DFT results

According to r2SCAN+rVV10, Cd2ZnAsI3 [Pm] has a mean Cd Bader volume of 23.6 Å3, a mean Zn Bader volume of 17.1 Å3, a mean As Bader volume of 32.4 Å3 and a mean I Bader volume of 49.4 Å3. At the r²SCAN level, CuNiCo4Se8 [F-43m] shows a mean Cu Bader volume of 14.4 Å3, a mean Ni Bader volume of 14.2 Å3, a mean Co Bader volume of 10.2 Å3 and a mean Se Bader volume of 21.6 Å3. According to r²SCAN, Mg5Rh3 [I4/mmm] has a mean Mg Bader volume of 5.9 Å3 and a mean Rh Bader volume of 32.5 Å3. At the r²SCAN level, Sr3Pd3Si2 [Pnma] shows a mean Sr Bader volume of 20.0 Å3, a mean Pd Bader volume of 28.2 Å3 and a mean Si Bader volume of 21.0 Å3. According to r²SCAN, Mg5Pd3Zn [P63/mcm] has a mean Mg Bader volume of 6.1 Å3, a mean Pd Bader volume of 33.4 Å3 and a mean Zn Bader volume of 20.4 Å3. At the r²SCAN level, CaMn2Al10 [Cmcm] shows a mean Ca Bader volume of 13.4 Å3, a mean Mn Bader volume of 21.0 Å3 and a mean Al Bader volume of 15.7 Å3. According to r²SCAN, CeCrGe3 [P63/mmc] has a mean Ce Bader volume of 20.5 Å3, a mean Cr Bader volume of 12.1 Å3 and a mean Ge Bader volume of 21.2 Å3. According to r²SCAN, Ti2FeIrSb2 [R3m] has a mean Ti Bader volume of 11.2 Å3, a mean Fe Bader volume of 15.8 Å3, a mean Ir Bader volume of 24.3 Å3 and a mean Sb Bader volume of 24.4 Å3. At the r²SCAN level, PtSO4 [P42/m] shows a mean Pt Bader volume of 22.4 Å3, a mean S Bader volume of 3.5 Å3 and a mean O Bader volume of 14.1 Å3. At the r²SCAN level, Sb2O(SO4)(TeO3) [P-1] shows a mean Sb Bader volume of 20.5 Å3, a mean Te Bader volume of 16.8 Å3, a mean S Bader volume of 3.6 Å3 and a mean O Bader volume of 15.2 Å3. At the r²SCAN level, Y3CoAl [C2/m] shows a mean Y Bader volume of 20.0 Å3, a mean Co Bader volume of 28.9 Å3 and a mean Al Bader volume of 35.4 Å3. At the r²SCAN level, Sc4CNS2 [P2/m] shows a mean Sc Bader volume of 9.7 Å3, a mean C Bader volume of 17.6 Å3, a mean N Bader volume of 15.9 Å3 and a mean S Bader volume of 22.8 Å3. According to r²SCAN, Sr12Ag6In [Im-3] has a mean Sr Bader volume of 28.0 Å3, a mean Ag Bader volume of 45.4 Å3 and a mean In Bader volume of 79.4 Å3. At the r2SCAN+rVV10 level, LiTlCdSe3 [Cm] shows a mean Li Bader volume of 3.7 Å3, a mean Tl Bader volume of 26.4 Å3, a mean Cd Bader volume of 22.3 Å3 and a mean Se Bader volume of 37.0 Å3. According to r²SCAN, AgBi3O6 [P2/m] has a mean Ag Bader volume of 17.3 Å3, a mean Bi Bader volume of 18.2 Å3 and a mean O Bader volume of 13.5 Å3. At the r²SCAN level, Sr2Ir2In3Sn [Cm] shows a mean Sr Bader volume of 19.4 Å3, a mean Ir Bader volume of 27.7 Å3, a mean In Bader volume of 24.8 Å3 and a mean Sn Bader volume of 26.0 Å3. At the r²SCAN level, Ba3Bi2O6 [I4/mmm] shows a mean Ba Bader volume of 25.5 Å3, a mean Bi Bader volume of 18.9 Å3 and a mean O Bader volume of 16.4 Å3. At the r²SCAN level, Sr2GeSi [P21/m] shows a mean Sr Bader volume of 21.5 Å3, a mean Ge Bader volume of 35.3 Å3 and a mean Si Bader volume of 34.6 Å3. According to r²SCAN, HfCuGaGe [P4/nmm] has a mean Hf Bader volume of 14.3 Å3, a mean Cu Bader volume of 12.9 Å3, a mean Ga Bader volume of 18.5 Å3 and a mean Ge Bader volume of 18.9 Å3. According to r²SCAN, Co4Sb3As [Pmm2] has a mean Co Bader volume of 12.1 Å3, a mean Sb Bader volume of 20.3 Å3 and a mean As Bader volume of 18.3 Å3. At the r²SCAN level, Ni2Pt3 [R-3m] shows a mean Ni Bader volume of 10.5 Å3 and a mean Pt Bader volume of 16.1 Å3. According to r²SCAN, MgHf(SO4)3 [R3c] has a mean Mg Bader volume of 4.6 Å3, a mean Hf Bader volume of 10.0 Å3, a mean S Bader volume of 3.4 Å3 and a mean O Bader volume of 16.5 Å3. At the r²SCAN level, YbMn2Ge2 [I4/mmm] shows a mean Yb Bader volume of 16.6 Å3, a mean Mn Bader volume of 14.3 Å3 and a mean Ge Bader volume of 22.9 Å3. At the r²SCAN level, Ca3Au3Sn2 [Cmcm] shows a mean Ca Bader volume of 15.0 Å3, a mean Au Bader volume of 32.7 Å3 and a mean Sn Bader volume of 27.8 Å3. According to r²SCAN, CdCm6Si2S14 [P3] has a mean Cd Bader volume of 15.4 Å3, a Bader basin volume averaged over Cm sites of 19.3 Å3, a mean Si Bader volume of 5.4 Å3 and a mean S Bader volume of 26.0 Å3. At the r2SCAN+rVV10 level, C12H14IN6O2S [P-1] shows a mean C Bader volume of 9.4 Å3, a mean H Bader volume of 4.5 Å3, a mean O Bader volume of 17.9 Å3, a mean N Bader volume of 16.5 Å3, a mean S Bader volume of 4.8 Å3 and a mean I Bader volume of 55.6 Å3. At the r²SCAN level, Sc3Pt2Zn3 [P-62m] shows a mean Sc Bader volume of 11.0 Å3, a mean Pt Bader volume of 26.1 Å3 and a mean Zn Bader volume of 20.0 Å3. At the r²SCAN level, Pd6Ag5Te [Immm] shows a mean Pd Bader volume of 16.6 Å3, a mean Ag Bader volume of 16.1 Å3 and a mean Te Bader volume of 18.0 Å3. According to r²SCAN, SrCo5P3 [Cmcm] has a mean Sr Bader volume of 16.3 Å3, a mean Co Bader volume of 11.1 Å3 and a mean P Bader volume of 15.3 Å3. At the r2SCAN+rVV10 level, Sr5PbS6 [C2/m] shows a mean Sr Bader volume of 18.8 Å3, a mean Pb Bader volume of 25.2 Å3 and a mean S Bader volume of 34.3 Å3. According to r2SCAN+U, K2CuF4 [Cmce] has a mean K Bader volume of 19.2 Å3, a mean Cu Bader volume of 8.6 Å3 and a mean F Bader volume of 15.0 Å3. According to r²SCAN, Sr2P2O7 [Pnma] has a mean Sr Bader volume of 16.8 Å3, a mean P Bader volume of 2.8 Å3 and a mean O Bader volume of 16.5 Å3.